DFT results

A C atom (bonded to 2 O, and to 2 W of the surface) of intact adsorbed CO2 on bare W(110) (coverage 0.88 per nm²) was studied in PBEsol ΔSCF on r2SCAN+rVV10 geometries (remark: its lab check passed, but had no case like this; at best metastable, as a reacted form is lower), where its C 1s XPS peak position on a Fermi-referenced binding-energy scale calibrated with one measured line equals 285.94 eV.

Manganese substituting for silicon (MnSi) in β-Si3N4 (charge +1, spin 1, about Cs symmetry, nucleus: Si with 4 N at 1.72 to 1.75 Å, 2.95 Å from the atom with the most spin, mean of 2 alike) was studied in HSE06 (remark: the isotropic part lacks core polarization), where its isotropic hyperfine interaction with the ²⁹Si nucleus equals -7.65 MHz and its anisotropic ²⁹Si hyperfine constant b (A∥ = a + 2b) equals -1.07 MHz.

an isolated pair of neutral As and Tc atoms (lowest electronic state found, relative to the separate atoms) was studied in scalar-relativistic CCSD(T) (remark: not checked against measurements), where its interaction potential at an internuclear distance of 1.8 Å equals 0.769 eV, its interaction potential at an internuclear distance of 2 Å equals -1.692 eV and its interaction potential at an internuclear distance of 2.2 Å equals -2.137 eV.

a Si vacancy near the interface of SiO2 on Si0.75Ge0.25(001) strained to Si (2.0 Å into the Si0.75Ge0.25 from interface 2, at a site bonded to 4 Si) was studied in HSE06 (remark: one site in one model; one charge is only metastable; the defect moves or rebonds away from this site; includes a wider rearrangement of the stack; not converged with the cell's size; this method missed its lab check; includes rebonding), where its ΔQ between the relaxed geometries of charge states +2 and 0 equals 28.1 amu^½ Å.

a TiO2/GeO2 superlattice (rutile phase, (001) stacking) (1 and 3 cation planes in turn, stress-free, space group Cmmm) was studied in HSE06 on r2SCAN+rVV10 geometries (remark: not checked against measurements), where its theoretical band-gap energy equals 3.52 eV.

Within r2SCAN, the Cl–vacancy complex in cubic Pd (space group #225) (vacancies in thermal equilibrium, HCl and H2 partial pressures of 1 bar each, neglecting compound formation) (remark: not checked against measurements; run without spin, though r2SCAN would give the crystal moments) is found to have a log10 of the chlorine solubility (atoms per host atom) at 100 °C of -32.8, a log10 of the chlorine solubility (atoms per host atom) at 400 °C of -19.6 and a log10 of the chlorine solubility (atoms per host atom) at 800 °C of -13.4.

the reaction MoCp2Cl2* + B* → MoCp2Cl* + BCl* on Mo(110) was studied in harmonic transition-state theory on RPBE//rev-vdW-DF2 (remark: the barrier may be far too high, as the path may not begin at the reactant's lowest pose), where its log10 k_fwd (s⁻¹ per site, unit coverages) at 200 °C equals -0.5, its log10 k_fwd (s⁻¹ per site, unit coverages) at 300 °C equals 1.9, its log10 k_fwd (s⁻¹ per site, unit coverages) at 400 °C equals 3.6 and its log10 of the backward rate constant in site⁻¹ s⁻¹ at 300 °C and unit coverages equals -17.2.

Al substituting for Ir at the coincidence interface of IrAl(110) with Ta-terminated WC-type TaN(0001) (9:16 surface-cell coincidence at 5.9° rotation, TaN strained by -0.4% and -4.2%, one antisite atom per 1.14 nm²) was studied in r2SCAN (remark: this method missed its lab check; an idealized interface, with no sites tried inside the TaN; the host has moments that may be an artifact; the conductor would break within itself first), where its negative of the Rice–Wang embrittling potency for an antisite atom on the TaN fracture surface equals -0.22 eV and its change in W_sep per unit area, antisite on the TaN side after fracture equals -0.03 J/m2.